Relaxed structures from a DFT study of Zr on Si's site at the Lomer edge dislocation in Si (Fd-3m)

They can include metastable forms and reference structures, such as a clean host or a free molecule. Learned potentials proposed many of the starting structures, and made any amorphous part.

The defect in the dipole's cell (Si559Zr, charge +2), relaxed in r2SCAN:
560
Lattice="19.118 -19.3038 -1.9265 19.1181 19.3038 1.9234 0 0 15.3992" pbc="T T T"
Si 19.195 -17.246 -0.004
Si 21.211 -15.863 -0.004
Si 17.383 -15.841 -0.004
Si 15.888 -11.677 -0.005
Si 19.623 -11.736 -0.004
Si 23.466 -11.73 -0.004
Si 12.109 -11.568 -0.011
Si 25.447 -10.369 -0.003
Si 14.037 -10.299 -0.005
Si 17.779 -10.313 -0.005
Si 21.548 -10.342 -0.004
Si 8.27 -6.471 -0.002
Si 12.106 -6.478 -0.003
Si 15.825 -6.302 -0.003
Si 19.54 -6.174 -0.007
Si 23.406 -6.162 -0.003
Si 27.364 -6.041 -0.002
Si 31.287 -6.044 -0.001
Si 10.192 -5.234 -0.001
Si 6.491 -5.016 -0.001
Si 13.893 -5.022 -0.001
Si 17.585 -4.803 -0.003
Si 21.416 -4.785 -0.006
Si 25.304 -4.742 -0.001
Si 33.34 -4.736 -0.002
Si 29.33 -4.587 0.002
Si 9.005 -1.236 -0.001
Si 11.388 -1.238 0.001
Si 5.41 -0.759 -0.001
Si 14.989 -0.757 -0.002
Si 1.539 -0.703 -0.002
Si 18.884 -0.682 -0.015
Si 35.9 -0.663 -0.005
Si 22.785 -0.644 0.028
Si 31.956 -0.546 -0.003
Si 26.781 -0.635 0.051
Si 24.765 0.704 0.137
Si 18.847 -18.588 1.922
Si 17.576 -14.484 1.921
Si 21.392 -14.493 1.921
Si 19.527 -13.104 1.921
Si 23.392 -13.132 1.921
Si 15.824 -12.988 1.922
Si 10.174 -9.037 1.91
Si 14.042 -9.012 1.919
Si 17.783 -8.973 1.918
Si 21.551 -8.95 1.921
Si 25.451 -8.935 1.922
Si 29.316 -8.93 1.923
Si 12.111 -7.762 1.918
Si 8.262 -7.745 1.923
Si 15.89 -7.618 1.921
Si 23.472 -7.567 1.922
Si 19.632 -7.549 1.918
Si 27.38 -7.488 1.923
Si 10.194 -3.99 1.924
Si 6.586 -3.716 1.924
Si 13.8 -3.721 1.924
Si 17.397 -3.439 1.916
Si 21.237 -3.411 1.917
Si 25.201 -3.352 1.93
Si 33.469 -3.339 1.922
Si 29.354 -3.146 1.942
Si 8.508 -2.471 1.923
Si 11.882 -2.472 1.926
Si 4.988 -2.091 1.924
Si 15.404 -2.092 1.924
Si 19.221 -2.029 1.919
Si 23.104 -2.008 1.947
Si 35.57 -2.015 1.921
Si 31.577 -1.895 1.925
Si 7.937 1.9 1.924
Si 12.448 1.898 1.925
Si 3.936 2.026 1.923
Si 16.453 2.026 1.926
Si 20.317 2.071 1.933
Si 34.516 2.1 1.919
Si 27.618 2.463 1.917
Si 30.999 2.479 1.92
Si 10.191 3.114 1.923
Si 6.04 3.347 1.923
Si 14.344 3.346 1.925
Si 18.293 3.446 1.927
Si 22.134 3.472 1.922
Si 25.704 3.723 1.913
Si 32.92 3.725 1.92
Si 29.303 3.986 1.917
Si 8.256 7.484 1.924
Si 12.129 7.484 1.925
Si 16.033 7.577 1.927
Si 23.61 7.626 1.923
Si 27.339 7.692 1.887
Si 10.192 8.926 1.924
Si 14.054 8.936 1.925
Si 17.933 8.989 1.938
Si 21.722 8.993 1.925
Si 25.456 9.011 1.922
Si 29.279 8.975 1.906
Si 23.681 13 1.922
Si 16.113 13.144 1.925
Si 19.977 13.117 1.924
Si 18.113 14.505 1.923
Si 21.928 14.495 1.923
Si 27.133 -1.952 1.968
Si 24.12 2.082 1.963
Si 19.849 7.61 1.954
Si 19.198 -17.246 3.847
Si 21.212 -15.862 3.846
Si 17.386 -15.839 3.847
Si 15.895 -11.674 3.847
Si 19.625 -11.736 3.846
Si 23.467 -11.73 3.846
Si 12.121 -11.561 3.848
Si 25.448 -10.37 3.846
Si 14.047 -10.292 3.849
Si 17.785 -10.308 3.847
Si 21.549 -10.342 3.846
Si 8.272 -6.472 3.849
Si 12.1 -6.489 3.848
Si 15.824 -6.302 3.845
Si 19.535 -6.179 3.841
Si 23.402 -6.168 3.848
Si 27.362 -6.045 3.849
Si 10.193 -5.235 3.85
Si 6.493 -5.017 3.849
Si 13.888 -5.029 3.848
Si 17.584 -4.801 3.844
Si 21.41 -4.795 3.844
Si 33.337 -4.733 3.848
Si 9.002 -1.238 3.849
Si 5.41 -0.759 3.849
Si 14.973 -0.762 3.849
Si 1.541 -0.703 3.848
Si 18.85 -0.7 3.849
Si 35.905 -0.663 3.845
Si 31.965 -0.544 3.848
Si 12.841 0.549 3.85
Si 7.543 0.55 3.849
Si 3.602 0.674 3.848
Si 34.095 0.769 3.846
Si 28.13 1.244 3.847
Si 30.509 1.246 3.846
Si 10.193 4.574 3.849
Si 6.167 4.744 3.848
Si 14.218 4.743 3.85
Si 25.604 5.015 3.845
Si 33.016 5.026 3.845
Si 29.306 5.231 3.843
Si 8.23 6.036 3.848
Si 12.154 6.036 3.849
Si 16.109 6.171 3.849
Si 23.687 6.316 3.849
Si 27.387 6.467 3.844
Si 31.228 6.47 3.845
Si 21.724 10.329 3.85
Si 25.455 10.296 3.847
Si 23.614 11.688 3.848
Si 19.879 11.75 3.849
Si 18.295 15.875 3.847
Si 22.121 15.851 3.847
Si 20.309 17.258 3.846
Si 31.289 -6.05 3.853
Si 25.299 -4.75 3.853
Si 29.334 -4.597 3.859
Si 11.383 -1.241 3.851
Si 22.731 -0.655 3.862
Si 26.688 -0.557 3.853
Si 16.786 0.671 3.851
Si 20.668 0.717 3.852
Si 24.549 0.761 3.875
Si 18.111 4.814 3.852
Si 21.928 4.825 3.85
Si 19.974 6.206 3.851
Si 14.061 10.369 3.85
Si 17.947 10.369 3.859
Si 16.031 11.748 3.854
Si 12.135 11.815 3.851
Si 18.847 -18.588 5.772
Si 17.577 -14.483 5.772
Si 21.392 -14.492 5.771
Si 19.527 -13.103 5.772
Si 23.392 -13.132 5.772
Si 15.825 -12.987 5.772
Si 10.175 -9.036 5.789
Si 14.044 -9.009 5.776
Si 17.784 -8.97 5.772
Si 21.55 -8.951 5.772
Si 25.451 -8.937 5.772
Si 29.317 -8.933 5.772
Si 12.112 -7.759 5.782
Si 8.262 -7.745 5.777
Si 15.893 -7.613 5.775
Si 23.472 -7.572 5.772
Si 19.633 -7.546 5.772
Si 27.38 -7.492 5.772
Si 10.191 -3.991 5.775
Si 6.584 -3.716 5.775
Si 13.795 -3.725 5.773
Si 17.385 -3.45 5.772
Si 21.218 -3.431 5.772
Si 25.178 -3.347 5.772
Si 33.467 -3.338 5.772
Si 29.33 -3.123 5.772
Si 8.506 -2.472 5.774
Si 11.879 -2.473 5.776
Si 4.987 -2.091 5.774
Si 15.396 -2.097 5.774
Si 19.205 -2.045 5.774
Si 23.071 -2.029 5.773
Si 35.57 -2.015 5.771
Si 27.078 -1.905 5.773
Si 31.572 -1.893 5.772
Si 7.937 1.899 5.773
Si 12.446 1.898 5.774
Si 3.937 2.026 5.773
Si 16.448 2.025 5.775
Si 20.311 2.062 5.774
Si 24.106 2.1 5.774
Si 34.52 2.102 5.77
Si 27.625 2.472 5.772
Si 31.003 2.48 5.771
Si 10.191 3.113 5.774
Si 6.041 3.347 5.773
Si 14.342 3.345 5.775
Si 18.293 3.44 5.775
Si 22.125 3.468 5.775
Si 25.708 3.721 5.774
Si 32.923 3.727 5.771
Si 29.311 3.992 5.772
Si 8.257 7.483 5.773
Si 12.132 7.482 5.773
Si 16.039 7.573 5.773
Si 19.877 7.572 5.775
Si 23.611 7.627 5.774
Si 27.372 7.739 5.773
Si 10.195 8.924 5.773
Si 14.059 8.932 5.772
Si 17.952 8.966 5.774
Si 21.724 8.991 5.774
Si 25.458 9.014 5.773
Si 29.306 9.007 5.774
Si 23.683 13.001 5.773
Si 19.979 13.118 5.773
Si 16.109 13.151 5.773
Si 18.113 14.506 5.772
Si 21.93 14.496 5.772
Si 19.196 -17.246 7.697
Si 21.211 -15.863 7.696
Si 17.383 -15.84 7.697
Si 15.89 -11.674 7.698
Si 19.623 -11.736 7.698
Si 23.465 -11.731 7.697
Si 12.11 -11.567 7.706
Si 25.447 -10.37 7.698
Si 14.039 -10.296 7.702
Si 17.781 -10.309 7.698
Si 21.547 -10.342 7.698
Si 8.27 -6.471 7.702
Si 12.106 -6.477 7.703
Si 15.826 -6.299 7.702
Si 19.536 -6.179 7.702
Si 23.403 -6.168 7.696
Si 31.29 -6.05 7.69
Si 27.363 -6.044 7.695
Si 10.192 -5.234 7.702
Si 6.49 -5.016 7.7
Si 13.893 -5.021 7.702
Si 17.586 -4.8 7.703
Si 21.411 -4.795 7.701
Si 25.3 -4.75 7.692
Si 33.341 -4.738 7.695
Si 29.335 -4.597 7.685
Si 9.002 -1.238 7.699
Si 11.383 -1.24 7.7
Si 5.41 -0.759 7.699
Si 14.973 -0.762 7.698
Si 1.541 -0.703 7.698
Si 18.85 -0.7 7.698
Si 22.731 -0.655 7.684
Si 35.905 -0.663 7.695
Si 26.688 -0.557 7.692
Si 31.965 -0.543 7.695
Si 12.841 0.549 7.7
Si 7.543 0.551 7.698
Si 3.602 0.674 7.698
Si 16.785 0.671 7.699
Si 20.668 0.716 7.696
Si 24.548 0.762 7.673
Si 34.095 0.77 7.695
Si 28.129 1.244 7.698
Si 30.509 1.247 7.697
Si 10.193 4.574 7.699
Si 6.167 4.744 7.698
Si 14.218 4.743 7.699
Si 18.11 4.815 7.697
Si 21.928 4.825 7.699
Si 25.603 5.014 7.703
Si 33.016 5.027 7.696
Si 29.306 5.231 7.701
Si 8.23 6.037 7.699
Si 12.154 6.036 7.699
Si 16.108 6.172 7.699
Si 19.974 6.206 7.699
Si 23.687 6.316 7.7
Si 27.386 6.467 7.702
Si 31.228 6.47 7.699
Si 21.725 10.329 7.698
Si 25.455 10.296 7.699
Si 14.065 10.364 7.697
Si 17.947 10.369 7.688
Si 16.032 11.747 7.693
Si 23.615 11.688 7.698
Si 12.141 11.806 7.698
Si 19.879 11.751 7.697
Si 18.294 15.875 7.697
Si 22.12 15.851 7.698
Si 20.309 17.258 7.696
Si 18.843 -18.589 9.621
Si 17.568 -14.484 9.622
Si 21.388 -14.493 9.622
Si 19.522 -13.105 9.622
Si 23.389 -13.133 9.622
Si 15.814 -12.989 9.622
Si 10.176 -9.03 9.629
Si 14.043 -9.009 9.625
Si 17.784 -8.972 9.624
Si 21.551 -8.95 9.623
Si 25.451 -8.934 9.622
Si 29.316 -8.93 9.621
Si 12.113 -7.756 9.627
Si 8.257 -7.747 9.627
Si 15.892 -7.616 9.625
Si 23.472 -7.567 9.623
Si 19.633 -7.549 9.626
Si 27.38 -7.488 9.621
Si 10.194 -3.988 9.626
Si 6.585 -3.715 9.625
Si 13.803 -3.717 9.626
Si 17.399 -3.438 9.629
Si 21.237 -3.412 9.628
Si 25.201 -3.351 9.615
Si 33.471 -3.341 9.62
Si 29.355 -3.147 9.602
Si 8.508 -2.47 9.625
Si 11.883 -2.471 9.626
Si 4.987 -2.091 9.623
Si 15.405 -2.09 9.626
Si 19.222 -2.029 9.63
Si 23.103 -2.007 9.601
Si 27.134 -1.952 9.577
Si 35.571 -2.016 9.62
Si 31.578 -1.897 9.617
Si 7.937 1.9 9.623
Si 12.448 1.899 9.624
Si 3.936 2.026 9.623
Si 16.452 2.025 9.623
Si 20.316 2.072 9.614
Si 24.121 2.081 9.587
Si 34.516 2.101 9.621
Si 27.618 2.463 9.628
Si 30.999 2.48 9.623
Si 10.191 3.114 9.624
Si 6.04 3.347 9.623
Si 14.344 3.346 9.625
Si 18.292 3.447 9.623
Si 22.134 3.472 9.629
Si 25.704 3.722 9.635
Si 32.92 3.726 9.621
Si 29.303 3.986 9.628
Si 8.256 7.483 9.624
Si 12.129 7.483 9.623
Si 16.035 7.575 9.622
Si 19.849 7.61 9.595
Si 23.611 7.626 9.625
Si 10.192 8.924 9.623
Si 14.055 8.933 9.623
Si 17.933 8.989 9.61
Si 21.722 8.993 9.622
Si 25.456 9.011 9.625
Si 29.28 8.976 9.64
Si 23.681 13 9.624
Si 16.113 13.143 9.621
Si 19.977 13.117 9.622
Si 18.113 14.505 9.622
Si 21.928 14.496 9.622
Si 27.34 7.692 9.658
Si 24.764 0.703 11.413
Si 19.185 -17.245 11.546
Si 21.204 -15.863 11.546
Si 17.368 -15.841 11.546
Si 15.889 -11.676 11.547
Si 19.623 -11.736 11.547
Si 23.466 -11.73 11.547
Si 12.112 -11.564 11.547
Si 25.447 -10.368 11.547
Si 14.041 -10.296 11.548
Si 17.78 -10.312 11.548
Si 21.548 -10.342 11.547
Si 8.269 -6.47 11.55
Si 12.106 -6.477 11.55
Si 15.825 -6.301 11.549
Si 23.407 -6.161 11.547
Si 27.364 -6.041 11.546
Si 31.287 -6.044 11.545
Si 6.49 -5.016 11.55
Si 13.894 -5.021 11.55
Si 17.585 -4.802 11.549
Si 25.304 -4.742 11.545
Si 33.34 -4.736 11.546
Si 29.33 -4.587 11.542
Si 9.005 -1.235 11.549
Si 5.41 -0.759 11.549
Si 1.539 -0.703 11.548
Si 35.9 -0.663 11.545
Si 22.781 -0.642 11.518
Si 26.781 -0.636 11.494
Si 31.957 -0.546 11.545
Si 7.543 0.551 11.548
Si 3.6 0.674 11.548
Si 34.088 0.767 11.544
Si 30.503 1.246 11.548
Si 10.19 4.574 11.549
Si 6.165 4.744 11.548
Si 14.211 4.745 11.548
Si 18.101 4.826 11.539
Si 21.848 4.914 11.488
Si 33.002 5.026 11.546
Si 8.227 6.037 11.549
Si 12.149 6.038 11.548
Si 19.921 6.268 11.515
Si 23.687 6.305 11.545
Si 21.72 10.328 11.548
Si 14.06 10.369 11.547
Si 17.95 10.363 11.546
Si 16.033 11.744 11.547
Si 23.611 11.687 11.548
Si 12.136 11.815 11.546
Si 19.877 11.751 11.547
Si 18.295 15.874 11.547
Si 22.12 15.851 11.547
Si 20.309 17.258 11.546
Si 19.541 -6.174 11.551
Si 10.192 -5.234 11.55
Si 21.416 -4.785 11.55
Si 11.388 -1.237 11.55
Si 14.989 -0.755 11.55
Si 18.883 -0.683 11.562
Si 12.85 0.552 11.55
Si 16.806 0.683 11.553
Si 20.706 0.755 11.55
Si 28.127 1.236 11.558
Si 25.521 4.877 11.647
Si 29.274 5.217 11.561
Si 16.097 6.176 11.551
Si 27.308 6.381 11.581
Si 31.203 6.457 11.553
Si 25.449 10.292 11.551
Si 18.843 -18.589 13.471
Si 17.568 -14.485 13.47
Si 21.388 -14.493 13.47
Si 19.522 -13.105 13.471
Si 23.39 -13.133 13.471
Si 15.813 -12.991 13.47
Si 10.176 -9.03 13.469
Si 14.043 -9.01 13.471
Si 17.784 -8.973 13.471
Si 21.552 -8.949 13.471
Si 25.452 -8.933 13.472
Si 29.316 -8.929 13.472
Si 12.114 -7.757 13.473
Si 8.257 -7.747 13.473
Si 15.892 -7.617 13.473
Si 23.474 -7.565 13.472
Si 19.633 -7.549 13.472
Si 27.381 -7.486 13.472
Si 10.194 -3.988 13.474
Si 6.586 -3.714 13.474
Si 13.802 -3.718 13.474
Si 17.393 -3.444 13.472
Si 21.236 -3.4 13.472
Si 25.2 -3.344 13.471
Si 33.468 -3.341 13.471
Si 29.343 -3.135 13.472
Si 8.509 -2.469 13.474
Si 11.883 -2.471 13.475
Si 4.987 -2.091 13.473
Si 15.405 -2.091 13.474
Si 19.217 -2.037 13.474
Si 23.107 -1.988 13.473
Si 35.569 -2.016 13.47
Si 27.113 -1.927 13.472
Si 31.574 -1.896 13.471
Zr 23.35 1.446 13.474
Si 7.935 1.9 13.473
Si 12.452 1.9 13.475
Si 3.931 2.026 13.473
Si 16.462 2.035 13.475
Si 20.35 2.139 13.473
Si 34.492 2.103 13.469
Si 27.479 2.437 13.472
Si 30.952 2.494 13.47
Si 10.191 3.114 13.474
Si 6.038 3.347 13.473
Si 25.327 3.347 13.474
Si 14.345 3.353 13.475
Si 18.298 3.471 13.476
Si 22.064 3.749 13.475
Si 32.888 3.725 13.469
Si 29.201 3.948 13.471
Si 8.255 7.484 13.473
Si 12.129 7.484 13.473
Si 16.032 7.579 13.474
Si 19.86 7.59 13.474
Si 23.597 7.615 13.474
Si 27.349 7.704 13.472
Si 10.193 8.926 13.473
Si 14.053 8.938 13.473
Si 17.942 8.978 13.473
Si 21.72 8.992 13.474
Si 25.448 9.002 13.473
Si 29.286 8.984 13.473
Si 23.68 13 13.473
Si 16.112 13.144 13.473
Si 19.977 13.117 13.473
Si 18.112 14.505 13.472
Si 21.928 14.495 13.472
Si 25.521 4.878 15.3
Si 7.543 0.551 15.398
Si 12.85 0.551 15.399
Si 3.6 0.674 15.398
Si 16.806 0.683 15.397
Si 20.711 0.754 15.397
Si 34.088 0.767 15.395
Si 28.127 1.236 15.386
Si 30.504 1.247 15.394
Si 10.19 4.574 15.398
Si 6.165 4.744 15.398
Si 14.211 4.745 15.401
Si 18.1 4.827 15.41
Si 33.001 5.025 15.393
Si 29.274 5.217 15.381
Si 8.227 6.037 15.398
Si 12.149 6.038 15.399
Si 16.096 6.178 15.398
Si 19.921 6.268 15.434
Si 23.687 6.305 15.403
Si 27.308 6.38 15.365
Si 31.202 6.456 15.389
Si 21.72 10.328 15.399
Si 25.449 10.292 15.394
Si 14.06 10.37 15.399
Si 17.95 10.363 15.401
Si 16.033 11.745 15.399
Si 23.611 11.687 15.397
Si 12.135 11.816 15.399
Si 19.877 11.751 15.398
Si 18.294 15.874 15.397
Si 22.12 15.851 15.397
Si 20.308 17.258 15.396
Si 21.849 4.913 15.461
